Calculated properties

With r2SCAN+rVV10, we obtain for the reaction P-O + HF → P-F + H-O of one molecule with one P-O bond in BPSG with an atomic ratio B:P:Si = 3:2:14 (modeled as Si28B6P4O75) (at one 1.56 Å bond picked for a low transition state, with the attacked P bonded to 4 O, and the leaving O to 1 P and 1 Si at an angle of 147° to the bond, in the product) (remark: the glass is a bond-switching model) a Bader effective charge of the P being attacked of 3.80 e, a Bader charge on the leaving O atom of -1.53 e, a QTAIM charge of the molecule's F atom of -0.81 e and a Bader charge on the transferred H atom of 0.70 e.